First-principles data

Q: What does PBEsol give for a nickel substitutional on platinum (Ni_Pt) in Pd1 Pt1 Si1 (I-4m2, no. 119) (doped at 1 in 8, biaxially strained by +3% in the (001) plane)?
A: The ΔE_sub is 0.9 eV.

Task: estimate the PBEsol result for a nitrogen substitutional on oxygen (N_O) (next to 3 Mg and 3 Zn) in Mg1 O2 Zn1 (C2/m, no. 12) (1 in every 16 substituted).
Answer: ΔE_sub 5.0 eV

Task: estimate the PBEsol result for Sn substituting for Ga (site 5 of 5) in GaVC2 (P1) (1 in 10).
Answer: ΔE_sub 0.4 eV

Q: What does rev-vdW-DF2 give for B substituting for C (site 1 of 2) in graphite (C) (P63/mmc) (1 in 36)?
A: The ΔE_sub is 1.1 eV.

Q: What does optB88-vdW give for an antimony substitutional on germanium (Sb_Ge) in Ge1 Si1 (R-3m, no. 166) (1 in every 14 substituted) (remark: doubtful: it includes the strain energy of another functional's geometry)?
A: The ΔE_sub is 1.0 eV.

Task: estimate the r2SCAN result for a carbon substitutional on arsenic (C_As) (site 5 of 6) in As3 Ga2 In1 (P3m1, no. 156) (1 in every 18 substituted).
Answer: ΔE_sub 2.4 eV

Q: What does PBEsol give for Bi substituting for Sb in Au5Sb (R32) (1 in 4)?
A: The ΔE_sub is 0.1 eV.

Q: What does PBE+D3(BJ) give for a tin substitutional on gallium (Sn_Ga) (site 1 of 5) in Al1 As1 Ga5 P5 (Pm, no. 6) (1 in every 10 substituted) (remark: doubtful: it includes the strain energy of another functional's geometry)?
A: The ΔE_sub is 1.8 eV.

Q: What does PBEsol give for a sulfur substitutional on arsenic (S_As) (site 2 of 4) in Al5 As6 Ga1 (Pmm2, no. 25) (1 in every 12 substituted)?
A: The ΔE_sub is 0.1 eV.

Task: estimate the SevenNet-0 (machine-learned potential) result for a fluorine substitutional on oxygen (F_O) (site 2 of 4) in K3 Nb1 O9 Ta2 (P4/mmm, no. 123) (1 in every 36 substituted).
Answer: ΔE_sub -0.8 eV

Q: What does optB88-vdW give for an aluminum substitutional on magnesium (Al_Mg) (site 3 of 3) in Mg5 O6 Zn1 (C2/m, no. 12) (1 in every 10 substituted) (remark: doubtful: it includes the strain energy of another functional's geometry)?
A: The ΔE_sub is 2.0 eV.

Q: What does PBE+D3(BJ) give for a phosphorus substitutional on sulfur (P_S) (site 3 of 3) in S3 Te1 W2 (P3m1, no. 156) (1 in every 12 substituted)?
A: The ΔE_sub is 1.5 eV.

Q: What does r2SCAN give for Ir substituting for Pt in FePtNi6 (P4/mmm) (1 in 4) (remark: doubtful: it includes the strain energy of another functional's geometry)?
A: The ΔE_sub is 0.4 eV.

Q: What does PBEsol give for a zirconium substitutional on niobium (Zr_Nb) in Nb1 O5 Ta1 (P2/m, no. 10) (1 in every 4 substituted) (remark: doubtful)?
A: The ΔE_sub is 0.2 eV.

Task: estimate the LDA result for an arsenic substitutional on sulfur (As_S) in 2H-zinc sulphide (1 in every 18 substituted) (remark: doubtful: it includes the strain energy of another functional's geometry).
Answer: ΔE_sub 2.9 eV

Task: estimate the MACE-MPA-0 (machine-learned potential) result for a gallium substitutional on aluminum (Ga_Al) (next to 4 Cu and 4 Ir) in Al3 Co1 Cu1 Ir1 (P4mm, no. 99) (1 in every 12 substituted).
Answer: ΔE_sub 0.8 eV

Task: estimate the LDA result for an aluminum substitutional on silicon (Al_Si) in C1 Ge3 Si4 (P-43m, no. 215) (1 in every 16 substituted) (remark: doubtful: it includes the strain energy of another functional's geometry).
Answer: ΔE_sub 0.0 eV

Q: What does PBEsol give for Br substituting for S in a sheet of WSSe (1 in 12) (remark: doubtful)?
A: The ΔE_sub is 1.8 eV.

Q: What does r²SCAN+rVV10+SOC give for a chlorine substitutional on tellurium (Cl_Te) (site 3 of 4) in Mo1 Se4 Te4 W3 (Pm, no. 6) (1 in every 8 substituted) (remark: doubtful: it includes the strain energy of another functional's geometry)?
A: The ΔE_sub is -0.9 eV.

Q: What does MACE-MPA-0 (machine-learned potential) give for an oxygen substitutional on nitrogen (O_N) (site 1 of 3) in B2 N1 P1 (Cm, no. 8) (1 in every 8 substituted)?
A: The ΔE_sub is -2.3 eV.

Task: estimate the PET-OMAD-S (machine-learned potential) result for an antimony substitutional on tungsten (Sb_W) in Nb1 O4 W1 (P-6m2, no. 187) (doped at 1 in 4, biaxially strained by +1.5% in the (0001) plane) (remark: doubtful: it includes the strain energy of another functional's geometry).
Answer: ΔE_sub 5.1 eV

Q: What does PBEsol give for a gallium substitutional on silicon (Ga_Si) (4-fold site) in Cu1 Si2 Zr1 (P4/nmm, no. 129) (1 in every 16 substituted)?
A: The ΔE_sub is 0.7 eV.

Task: estimate the PBE result for a copper substitutional on cadmium (Cu_Cd) in alpha-cadmium sulphate (1 in every 4 substituted).
Answer: ΔE_sub 2.4 eV

Q: What does MACE-MPA-0 (machine-learned potential) give for a bismuth substitutional on germanium (Bi_Ge) (site 2 of 2) in Ge1 N4 Si1 Sn1 (Pm, no. 6) (1 in every 4 substituted)?
A: The ΔE_sub is 2.3 eV.

Task: estimate the PET-MAD-S 1.6 (machine-learned potential) result for a cadmium substitutional on indium (Cd_In) (next to 1 P and 3 Sb) in In2 P1 Sb1 (R3m, no. 160) (1 in every 14 substituted).
Answer: ΔE_sub 0.5 eV

Task: estimate the PET-OMat-S (machine-learned potential) result for an antimony substitutional on tellurium (Sb_Te) in F2 Ta1 Te1 (P4/mmm, no. 123) (1 in every 8 substituted).
Answer: ΔE_sub 0.9 eV

Task: estimate the MACE-MPA-0+D3(BJ) (machine-learned potential) result for a germanium substitutional on bismuth (Ge_Bi) (site 1 of 2) in Bi2 Ga1 O6 Sc1 (R3, no. 146) (1 in every 8 substituted).
Answer: ΔE_sub 1.0 eV

Task: estimate the MACE-MPA-0 (machine-learned potential) result for Sn substituting for Al (4-fold site) in a sheet of CuAl2S4 (1 in 8).
Answer: ΔE_sub 2.7 eV

Task: estimate the PBE+D3(BJ) result for Cd substituting for In in InGaS2 (R3m) (1 in 7).
Answer: ΔE_sub 1.0 eV

Q: What does MACE-MPA-0 (machine-learned potential) give for an indium substitutional on nickel (In_Ni) in hexagonal nickel selenide (P6_3/mmc, no. 194) (1 in every 16 substituted)?
A: The ΔE_sub is 0.7 eV.

Task: estimate the AM05 result for a mercury substitutional on cadmium (Hg_Cd) in D019 MgCd3 (1 in every 18 substituted) (remark: doubtful: it includes the strain energy of another functional's geometry).
Answer: ΔE_sub -0.3 eV

Q: What does LDA give for an oxygen substitutional on phosphorus (O_P) in BP (boron phosphide) (R3m, no. 160) (1 in every 25 substituted) (remark: doubtful: it includes the strain energy of another functional's geometry)?
A: The ΔE_sub is -0.9 eV.